Compound  Case  Functional  Remark  Mean F-Ga ICOHP (added F bonded to 1 Ga) [eV]  Mean F-Ga bond order ICOBI (added F bonded to 1 Ga)
GaN(0001), with OH on three in four of the top Ga atoms and H2O on the rest, after adsorbing 1.9 HF per nm²  1.05 nm² cell  r²SCAN+rVV10  from a provisional projection; the polar slab has an unscreened field; the starting surface has a lower form  -6.40  0.57